Calculations on LaRhPdGe2 (space group P4/nmm) with DFT-r2SCAN yield a ξ_0 (clean limit, r2SCAN) of 2022 nm, a defect-free London length λ_L with the r2SCAN functional of 57 nm, a r2SCAN product λ⟨ω²⟩ of EPC constant and mean square phonon frequency of 88 meV² and an α²F-weighted log-average phonon energy from r2SCAN of 11.9 meV.